Crystal, Symmetry, Case, Functional, Remark, Result
trigonal N4 Nb2 W1 Zr1, #156, -, OFR2, -, "near-Fermi-level density of states (DOS, window half-width ≈ 0.2 eV) 0.403 states/eV per atom"
cubic N1 Pt1 Ti3, #221, -, MACE-MPA-0 (machine-learned potential), without LO-TO splitting, ω_max(Γ) 453 cm⁻¹
monoclinic Bi1 Sb1 Te3, #12, -, r²SCAN, -, calculated band gap 0.60 eV
cubic Al1 Co1 Nb1 Ni1, #216, at a pressure of 1.5 GPa, HSE06, -, total magnetic moment per atom 0.62 μB per atom
cubic Ge1 Ru1, #221, -, r²SCAN, -, average volume per atom 13.6 A^3/atom
tetragonal Co1 Rh1 Ta1 Zn1, #119, at a pressure of 20 GPa, PBEsol+DMFT, -, calculated band gap 0.00 eV
trigonal Al2 As1 In2 P3, #156, -, PBEsol, without LO-TO splitting, ω_max(Γ) 429 cm⁻¹
orthorhombic Ge1 O8 Sn3, #47, -, r2SCAN+rVV10, -, average volume per atom 11.3 A^3/atom
monoclinic Mg1 P1 Zn1, #12, -, PBEsol+D3(BJ), -, formation enthalpy -0.32 eV/atom
rhombohedral Au2 Cu1 Sn1, #160, (10-10) in-plane biaxial strain of -0.5%, vdW-DF-cx, -, "near-Fermi-level density of states (DOS, window half-width ≈ 0.2 eV) 0.354 states/eV per atom; mean carrier speed at the Fermi energy 9.482 10⁵ m/s; strain energy 0.332 meV per atom; average in-plane stress (tensile positive) -0.395 GPa"
HfSn5Se12, C2, -, HSE06, doubtful: it relaxed to a cell whose proportions differ from the given one's by over 8%, reciprocal of the direction-averaged inverse hole effective mass 1.859 mₑ
tetragonal Hg1 Pt1 Ti1, #129, -, HSE12s, -, "near-Fermi-level density of states (DOS, window half-width ≈ 0.2 eV) 0.513 states/eV per atom"